{"formula": "Ge", "sg": "Fd3̄m", "case": "90° Shockley partial dislocation with an Pd interstitial, Burgers vector 1/6⟨112⟩, line along ⟨110⟩, glide plane (111), core structure: glide set, with the double-period reconstruction, one defect per 16.1 Å of line", "xc": "r2SCAN", "distance from Pd to its nearest atom (in the bulk, charge 0) [Å]": 2.47, "Löwdin charge of Pd (in the bulk, charge 0) [e]": 0.37, "relaxation volume (in the bulk, charge 0) [Å³]": 15.0}